Simulation summary

amorphous SiO2 with 4.1 OH per nm², C atom (bonded to 3 H and N; one of 8 alike) of intact adsorbed Zr(NMe2)4, coverage 0.69 per nm²; HSE06 ΔSCF on r²SCAN+rVV10 geometries (remark: its lab check passed, but had no case like this; one small patch, and a learned potential made the glass; the surface is metastable, as it has a lower form; at best metastable, as a reacted form is lower); C 1s core-level binding energy (CLBE, from the surface's pre-adsorption vacuum level, aligned to one measured peak) 290.77 eV